Calculated properties

In at the Σ3 (112)[1-10] symmetric tilt grain boundary in fcc Rh, substituting on the most open Rh site, one solute atom per 0.71 nm² / DFT (r2SCAN) (remark: this method missed its lab check) / segregation energy from a substitutional site in bulk Rh (negative if bound): -0.36 eV
Mo at the coincidence interface of Rh(111) with N-terminated WC-type TaN(0001), substituting on the most open Rh site, one solute atom per 1.00 nm², matched at 16:13 surface cells, rotated by 13.9°, TaN strained by 1.5% and 1.5% / DFT (r2SCAN) (remark: not checked against measurements; an idealized interface, with no sites tried inside the TaN) / segregation energy from a substitutional site in bulk Rh (negative if bound): -0.12 eV